BaGa4Sn12 (space group Im-3, No. 204)
functional: r²SCAN
elastic constant (C11): 80.5 GPa
elastic constant (C12): 33.4 GPa
elastic constant (C44): 6.9 GPa

K3IBrCl (space group P21/m)
functional: r²SCAN+rVV10
nearest neighbours (K–Cl): 3.02 Å
nearest neighbours (K–Br): 3.26 Å
nearest neighbours (K–I): 3.54 Å

NbCrB3 (space group Cmcm)
functional: r²SCAN
remark: metallic, and in good metals electrons carry most of the heat
bulk over shear modulus: 1.11
longitudinal sound speed: 9.20 km/s
transverse sound speed: 5.88 km/s
mean sound speed: 6.46 km/s
Debye temperature: 921 K
minimum lattice thermal conductivity: 2.7 W/(m K)

Tl2(SeH)Cl (space group P21/m, No. 11)
functional: r²SCAN+rVV10
band centre from the valence band top (filled shells, Se 4p): -2.26 eV
electrons per atom (filled shells, Cl 3p): 5.4
band centre from the valence band top (filled shells, Cl 3p): -2.66 eV

HfMoAs4 (space group Cm, No. 8)
functional: r²SCAN
electrons per atom (filled shells, As 4p): 3.4
band centre from the Fermi level (filled shells, As 4p): -3.49 eV

IrB3 (space group P-6m2, No. 187), 193Ir Mössbauer spectrum
functional: r²SCAN
isomer shift against Ir metal (Ir): -1.16 mm/s

SrPt4Zn8 (space group I4/mmm, No. 139)
functional: r²SCAN
states at Fermi level with spin-orbit coupling: 0.36 per eV per atom

Ni3(AsO4)2 (nickel(II) arsenate) (space group P-1, No. 2)
functional: HSE06
sizes of the largest moments within atomic spheres (Ni): 1.73 μB